Calculated properties

Calculations on an O atom (bonded to 2 In and 1 Zn at 1.96 to 2.08 Å) in InGaZnO4 in the amorphous phase (pristine, quenched model 3) with DFT (r2SCAN) (remark: such values missed their lab check; a learned potential made the glass) yield a ¹⁷O NMR quadrupolar coupling parameter C_Q of 5.59 MHz and a quadrupolar asymmetry of 0.06.